{"compound": "ZnTe", "method": "PBEsol+SOC", "calculated widest band gap in the vicinity of the Fermi level [eV]": 0.782, "calculated energy of the lowest unoccupied state relative to the highest occupied state [eV]": 0.782, "experimental value": "band gap 2.26 eV (bulk)"}
{"compound": "HgCd5S3Te3", "space_group": "Cm", "method": "DFT-r2SCAN", "a-axis lattice constant [angstrom]": 16.31, "cell parameter along the b axis [angstrom]": 4.417, "c [angstrom]": 10.44, "density [g/cm^3]": 5.696, "mean nearest-neighbour (NN) spacing [angstrom]": 2.629, "angle β between the conventional lattice vectors a and c [degrees]": 105.7}
{"compound": "Ti2NaCl6", "space_group": "P-31m", "system": "neutral missing Ti atom, 27-atom cell, chemical potentials of the pure elements", "method": "DFT-PBEsol", "remark": "doubtful: it relaxed to a cell whose proportions differ from the given one's by over 8%", "formation energy E_f [eV]": 1.9}
{"compound": "K2H2VOF5", "space_group": "C2/c", "system": "neutral missing vanadium atom, calculated in a cell of 44 atoms", "method": "DFT-HSE06", "calculated widest band gap in the vicinity of the Fermi level [eV]": 3.017, "calculated energy of the lowest unoccupied state relative to the highest occupied state [eV]": 3.017, "net spin magnetisation per cell [Bohr magnetons]": 3, "max. atomic spin moment m_s [Bohr magnetons]": 0.831}
{"compound": "AgYSe2(001) surface", "space_group": "P2_12_12_1", "system": "slab thickness = 13.6 Å", "method": "DFT-r2SCAN", "γ_surf [J m⁻²]": 0.5}
{"compound": "Pt8Sr3BaGe2Sb6", "space_group": "Fmm2", "method": "SevenNet-l3i5 (machine-learned potential)", "volume per atom [Å3/atom]": 23}
{"compound": "Hf2Sc3N4(001) surface", "space_group": "C2/m", "system": "slab thickness = 20.2 Å", "method": "DFT-r2SCAN", "density of states within about 0.2 eV of the Fermi energy [states/eV per atom]": 0.399}
{"compound": "NpS2", "space_group": "P4/nmm", "method": "HISS", "net magnetic moment μ [μ_B/atom]": 1.3}
{"compound": "SnCd4Se5(100) surface", "space_group": "I4/mmm", "system": "slab thickness = 8.0 Å", "method": "DFT-r2SCAN", "γ_surf [J m⁻²]": 0.3}
{"compound": "Al5IrTi", "space_group": "P4/mmm", "system": "Ag-on-Ir substitution, 1 of 4 replaced", "method": "DFT-PBEsol", "remark": "doubtful", "substitution energy E_sub [eV]": 2.8}
{"compound": "InScSr", "system": "thin (100)-oriented layer, ~7 Å thick, indexed on the ordered crystal's axes", "method": "DFT (LDA)", "density of states within about 0.2 eV of the Fermi energy [states/eV per atom]": 1.153}
{"compound": "AuCuCs2Br6", "space_group": "I4/mmm", "method": "HISS+SOC", "calculated E_g^dir [eV]": 1.854}
{"compound": "AgMgBa(001) surface", "space_group": "Pnma", "system": "slab thickness = 17.9 Å", "method": "r²SCAN+SOC", "work function φ [eV]": 2.2}
{"compound": "Rh3Si(101) surface", "space_group": "I4/mcm", "system": "slab thickness = 4.3 Å", "method": "DFT-HSE06", "calculated electronic band gap [eV]": 0.0}
{"compound": "CuAg7", "space_group": "I4/mmm", "method": "HSE12", "density of states within about 0.4 eV of the Fermi energy [states/eV per atom]": 0.228}
{"compound": "Co2CsSe2", "space_group": "I4/mmm", "system": "Br-on-Se substitution, 1 of 10 replaced", "method": "DFT-HSE06", "remark": "doubtful: it includes the strain energy of another functional's geometry", "substitution energy E_sub [eV]": -0.3}
{"compound": "Mg2Sn2Pb4Te3S5", "space_group": "P1", "method": "DFT-r2SCAN", "hole effective mass (harmonic mean over directions) [m_0]": 0.351, "ΔE_mix vs. C2/m Pb2SnMgTe4 and C2/m Pb2SnMgS4 [meV/atom]": 44.68}
{"compound": "TiScLa2O6", "space_group": "P2_1/c", "method": "r²SCAN+D3(BJ)-ATM", "max. atomic spin moment m_s [Bohr magnetons]": 0.667}
{"compound": "Al8Ga2V(001) surface", "space_group": "P-1", "system": "slab thickness = 13.9 Å", "method": "DFT-HSE06", "work function φ [eV]": 4.2}
{"compound": "Al2Te5", "space_group": "C2/m", "system": "two-dimensional structure, thickness 1 layer", "method": "HISS+SOC", "conduction band minimum below the vacuum level [eV]": 3.5}
{"compound": "Mo3V2Nb4(11-20) surface", "space_group": "P-3m1", "system": "slab thickness = 4.5 Å", "method": "DFT-r2SCAN", "γ_surf [J m⁻²]": 2.6}
{"compound": "Mn2GeO4", "space_group": "Pbam", "system": "(010) surface, 13.9 Å film", "method": "DFT-PBEsol", "remark": "not the ground state", "γ_surf [J m⁻²]": 1.0}
{"compound": "SnPdRhHf(110) surface", "space_group": "F-43m", "system": "slab thickness = 9.2 Å", "method": "r²SCAN+SOC", "density of states within about 0.2 eV of the Fermi energy [states/eV per atom]": 0.617}
{"compound": "Ni2Fe(001) surface", "space_group": "I4_1/amd", "system": "slab thickness = 10.5 Å", "method": "EAM (force field)", "γ_surf [J m⁻²]": 1.8}